With PBE+D3(BJ), we obtain for a 2D sheet of β-MoTe2 (1-layer slab) a density of states within about 0.2 eV of the Fermi level of 0.262 states/eV per atom.